compound & symmetry & system & theory & remark & result & experiment \\
\hline
(001) SnRh$_{3}$Mg$_{6}$ surface & P4/mmm & - & PBEsol & - & specific surface energy 0.59 J m⁻² & - \\
Pb$_{4}$CaSe$_{5}$ & P4/nmm & - & r2SCAN+rVV10 & - & ΔH$_{f}$ -0.99 eV atom⁻¹ & - \\
Be2SiO4 & I-42d & - & r2SCAN, quasi-harmonic to first order & - & direction-averaged linear expansion coefficient α$_{L}$(300 K) computed with the r2SCAN functional 3.8 ×10⁻⁶ K⁻¹; average linear thermal expansion coefficient from 300 to 1000 K calculated with r2SCAN 6.4 ×10⁻⁶ K⁻¹; average Grüneisen parameter at room temperature (r2SCAN) 0.81; thermal pressure coefficient αK_T at room temperature calculated with r²SCAN 2.26 MPa/K & Be2SiO4 (phenacite, R-3): linear thermal expansion coefficient 6.36 10⁻⁶/K (298 to 1273 K), Grüneisen parameter 1.02 (high-temperature limit, thermal expansion) \\
RhAgS$_{2}$ & R3m & - & r2SCAN+rVV10 & - & mean atomic volume 17.9 Å^3/atom & - \\
AlGaNiO$_{4}$ & P4$_{1}$22 & - & Boltzmann equation in r2SCAN+U+rVV10 & without scattering by spins & minimum over directions of the lattice thermal conductivity κ$_{l}$ at room temperature from Boltzmann transport using r2SCAN with a Hubbard U correction 40.02 W/(m·K); ratio of maximum to minimum directional lattice thermal conductivity at room temperature from the Boltzmann transport equation with r2SCAN+U 1.04; directionally averaged lattice thermal conductivity κ$_{lat}$ at room temperature from r2SCAN+U with van der Waals corrections 40.6 W/(m·K) & - \\
spinel Ga$_{2}$ZnO$_{4}$ & - & - & HSE06 & - & HSE06 minimum same-k energy spacing from the lowest conduction band to the next near the conduction band minimum (up to 5 eV) 3.56 eV & - \\
NdTeCl & P4/nmm & - & HSE06 & 4f levels left out & calculated smallest valence-to-conduction band separation at the same k-point 1.00 eV; calculated energy gap including spin-orbit interaction 0.69 eV & - \\
SnZnAsP & I2$_{1}$2$_{1}$2$_{1}$ & - & r2SCAN & - & mean atomic volume 23.9 Å^3/atom & - \\
ordered Ba$_{0.5}$Ca$_{0.5}$Tl$_{3}$ & P4/mmm & - & r2SCAN & - & B$_{0}$ 33 GPa & - \\
TaIrBe2 & F-43m & - & HSE06 & - & mean atomic volume 12.7 Å^3/atom & - \\
TiBe$_{2}$La$_{2}$O$_{7}$ & P-42$_{1}$m & - & HSE06 & - & ΔH$_{f}$ -3.29 eV atom⁻¹ & - \\
Be$_{2}$N$_{3}$H$_{3}$B$_{2}$F$_{4}$ & P1 & carriers: holes & HSE06 with spin-orbit coupling where it matters, averaged at 300 K, over all directions & - & ⟨m$_{h}$*⟩ (HSE06) 0.95 m₀ & - \\
Ta$_{2}$HfBa$_{3}$S$_{9}$ & P6$_{3}$/mmc & gap: own, wavelength: 248, period: 100, width: 30, height: 150 & r2SCAN, with independent particles & - & index of refraction of the film at 248 nm 2.24; film k at 248 nm 1.30 & - \\
MoIn$_{2}$Zn$_{3}$O$_{9}$ & Cmcm & - & HSE06 & - & ΔH$_{f}$ -1.59 eV atom⁻¹ & - \\
(0001) Pt$_{4}$ThSi surface & P6/mmm & - & PBEsol & - & specific surface energy 1.68 J m⁻² & - \\
LiMgB3C3 & P6322 & - & HSE06 & - & calculated smallest valence-to-conduction band separation at the same k-point 1.69 eV & - \\
Au4Cd3Zn & Pmma & - & r2SCAN & - & ΔH$_{f}$ -0.21 eV atom⁻¹ & - \\
W$_{2}$TlSbO$_{8}$ & P-1 & - & r2SCAN & - & B$_{0}$ 29 GPa & - \\
Zr$_{3}$Ni$_{2}$S$_{6}$ & R3c & - & r2SCAN+rVV10 & - & ΔH$_{f}$ -1.51 eV atom⁻¹ & - \\
AuAgNa$_{4}$ & P4/mcc & - & r2SCAN+rVV10 & - & B$_{0}$ 24 GPa & - \\
In$_{2}$CuNaTe$_{4}$ & I-4 & temperature: 600, bands: hse06, carriers: holes, doping: 19 & AMSET without the carriers' screening of phonons (r2SCAN's bands fitted to HSE06's, with spin-orbit coupling) & - & μ$_{h}$ (AMSET, 600 K) 24 cm² V⁻¹ s⁻¹; hole drift mobility along the second-best axis at T = 600 K from AMSET 23 cm² V⁻¹ s⁻¹; polar optical phonon (POP) fraction of intrinsic hole scattering at 600 K 95 %; polar optical phonon scattering rate of holes in the pure crystal at 600 K 93.6 per ps; AMSET-calculated mobility at 600 K for a hole concentration of 10¹⁹ cm⁻³ 20 cm² V⁻¹ s⁻¹; hole conductivity σ$_{p}$ from AMSET (10¹⁹ holes/cm³, 600 K) 33 S/cm & - \\
Ta$_{2}$CSe$_{2}$ & P-3m1 & - & r2SCAN+D4 & - & ΔH$_{f}$ -0.92 eV atom⁻¹ & - \\
tetragonal Er$_{2}$CoB$_{6}$ & P4/mbm & - & r2SCAN & - & volumetric mass density 8.18 g/cm³; decomposition energy (negative if stable) 25 meV/atom; total density of states (TDOS) at E$_{F}$ 0.25 per eV per atom & - \\
In$_{8}$Ba$_{4}$Ge$_{15}$ & R3 & - & HSE06 & - & calculated smallest valence-to-conduction band separation at the same k-point 0.95 eV & - \\